Simulation summary

Cs(NH3)2Cl in C2/c by r2SCAN+rVV10 => heat of formation -0.73 eV per atom